Crystal; Case; Method; Remark; Energy cost of removal at the easiest site found, with any ligands abstracted from the surface [eV]
hexagonal 4H-SiC(11-20), initially bare, with Br adsorbed at 7.5 per nm²; removal of one surface atom as SiBr4(g), 1.07 nm² supercell; rev-vdW-DF2//r2SCAN+rVV10; "not checked against measurements; an upper bound"; 2.38
initially bare α-Al2O3(1-102), after adsorbing 4.1 HBr per nm²; removal of one surface atom as H2O(g), 1.22 nm² cell; RPBE//r2SCAN+rVV10; "not checked against measurements; an upper bound"; 2.37
HCl-exposed hydroxylated m-ZrO2(001) (starting surface 7.5 bridging OH/nm², HCl uptake 7.5 per nm²); removal of one surface atom as ZrCl4(g), 1.07 nm² supercell; r2SCAN+rVV10; "not checked against measurements; a rebuilt layer, which a real surface needn't reach; an upper bound"; 3.20
monolayer H-terminated Si(111) (one H per top Si atom) after uptake of a further 3.5 H atoms per nm²; removal of one surface atom as SiH2(g), 1.15 nm² supercell; r2SCAN+rVV10; "not checked against measurements; a rebuilt layer, which a real surface needn't reach; an upper bound"; 3.01
O-covered ZrN(100) at a coverage of 19.1 O atoms/nm², starting from the clean surface; removal of one surface atom as NO(g), 0.84 nm² supercell; r2SCAN+rVV10; "not checked against measurements; a rebuilt layer, which a real surface needn't reach; an upper bound; the slab may be too thin"; 3.74
Br-covered W(110) at a coverage of 10.6 Br atoms/nm², starting from the clean surface; removal of one surface atom as WBr(g), 0.85 nm² supercell; RPBE//r2SCAN+rVV10; "not checked against measurements; an upper bound"; 6.37
aminated m-HfO2(001) (initially 3.8 μ-NH2 nm⁻² and 3.8 μ-OH nm⁻²) at an adsorbed HF coverage of 5.7 nm⁻²; removal of one surface atom as H2O(g), 1.05 nm² supercell; RPBE//r2SCAN+rVV10; "not checked against measurements; a rebuilt layer, which a real surface needn't reach; an upper bound; the starting surface has a lower form"; 0.89
Ge(100)-(2×1), with one H on each dimer atom, after replacing 6.3 H per nm² by Cl; removal of one surface atom as GeCl2(g), 1.28 nm² cell; RPBE//r2SCAN+rVV10; "not checked against measurements; an upper bound"; 1.76
diamond(100)-(2×1), with one H on each dimer atom, after replacing 7.9 H per nm² by F; removal of one surface atom as CF4(g), 1.01 nm² supercell; r2SCAN+rVV10; "not checked against measurements; an upper bound"; 8.36
rearranged form of bare C54-TiSi2(001), after adsorbing 11.5 O per nm²; removal of one surface atom as SiO(g), 1.57 nm² supercell; rev-vdW-DF2//r2SCAN+rVV10; "not checked against measurements; a rebuilt layer, which a real surface needn't reach; an upper bound; r2SCAN+rVV10's magnetism here may be an artefact"; 4.15
α-quartz SiO2(10-10) with 7.6 vicinal silanols per nm², after adsorbing 4.6 HF per nm²; removal of one surface atom as H2O(g), 1.31 nm² supercell; HSE06//r2SCAN+rVV10; "not checked against measurements; an upper bound"; 0.50
O-adsorbed NiSi(010) (10.6 atoms/nm² on the bare surface, Pnma setting with b shortest); removal of one surface atom as NiO(g), 1.13 nm² supercell; r2SCAN+rVV10; "not checked against measurements; a rebuilt layer, which a real surface needn't reach; an upper bound; the starting surface has a lower form"; 8.62
initially bare tetragonal SrTiO3(001), TiO2-ended, after replacing 5.0 O per nm² by 2 F each; removal of one surface atom as TiF4(g), 1.21 nm² cell; RPBE//r2SCAN+rVV10; "not checked against measurements; a rebuilt layer, which a real surface needn't reach; an upper bound; the slab may be too thin"; 3.45
initially adsorbate-free hexagonal La2O3(0001) bearing 1.7 adsorbed HF per nm²; removal of one surface atom as H2O(g), 1.20 nm² supercell; RPBE//r2SCAN+rVV10; "not checked against measurements; a rebuilt layer, which a real surface needn't reach; an upper bound"; 0.85
reconstructed F/NH-containing amorphous Si3N4 with 0.9 nm⁻² of adsorbed HF; removal of one surface atom as SiF4(g), 1.16 nm² supercell; RPBE//r2SCAN+rVV10; "not checked against measurements; a rebuilt layer, which a real surface needn't reach; an upper bound; one patch of a glass that a learned potential made"; 5.46
Cl-covered Au(111) at a coverage of 13.7 Cl atoms/nm², starting from the clean surface; removal of one surface atom as AuCl2(g), 0.87 nm² supercell; RPBE//r2SCAN+rVV10; "not checked against measurements; a rebuilt layer, which a real surface needn't reach; an upper bound"; 0.60